Calculated properties

Pb15TiO17 (Pmm2) by r2SCAN → volume 20 Å³/atom